{"compound": "Cd1 Mg2 S4 Zn1", "space_group": "Cm", "method": "LDA", "ΔEf [eV per atom]": -1.14}
{"compound": "Au2 Bi2 Cs1 Rb3", "space_group": "Pm", "method": "r²SCAN+D3(BJ)-ATM", "remark": "doubtful: it includes the strain energy of another functional's geometry", "ΔEf [eV per atom]": -0.52}
{"compound": "Se1 Sn1 Te1", "space_group": "P6₃mc", "method": "optB88-vdW", "remark": "doubtful: it includes the strain energy of another functional's geometry", "ΔEf [eV per atom]": -0.18}
{"compound": "Ag1 Au1 Ca1 Mg1 Zn1", "space_group": "C222₁", "method": "r2SCAN", "ΔEf [eV per atom]": -0.41}